Q: What does GW (G0W0@r2SCAN) give for ZrGa2F8 (C2/m) (on the lattice of TiGa2F8)?
A: The calculated direct gap E_g,dir is 7.276 eV.

Q: What does hybrid DFT (HSE06) give for Ge2CdBr6 (P-31m)?
A: The calculated direct gap E_g,dir is 3.332 eV.

Task: estimate the DFT-LDA result for scheelite-type potassium pertechnetate (I4_1/a).
Answer: calculated direct gap E_g,dir 3.407 eV

Task: estimate the LAK result for bismuth oxyselenide (I4/mmm).
Answer: calculated direct gap E_g,dir 1.738 eV